Simulation summary

At the r²SCAN+rVV10 level, a (110) slab of LiNO3·3H2O in Cmcm (H termination above OH) shows a surface energy of 0.24 J/m². According to r2SCAN, a (0001) slab of Pt3NaB in P6/mmm (half a plane of Na termination above 3 Pt) has a surface energy of 1.35 J/m². According to r2SCAN, a (011) slab of TaAgS3 in Cmcm (S termination above S) has a surface energy of 0.30 J/m². According to r2SCAN, the (11-20) surface of Y4PdAg2Ga in R-3m (ending in Y4PdAg2Ga over Y4PdAg2Ga) has a surface energy of 1.09 J/m². At the r2SCAN level, a (001) slab of ZnPdSc in Cmcm (half a plane of Zn termination above ScPd) shows a surface energy of 1.48 J/m². According to r2SCAN, a (001) slab of Ga3ZnTi2 in Cmmm (half a plane of ZnGa2 termination above Ti2Ga) has a surface energy of 1.86 J/m². According to r2SCAN, a (101) slab of ZrZnMgO4 in Imma (half a plane of Mg termination above Zn) has a surface energy of 1.13 J/m². According to r²SCAN+rVV10, the (110) surface of PtPS4 in P-1 (ending in S over S and S) has a surface energy of 0.14 J/m².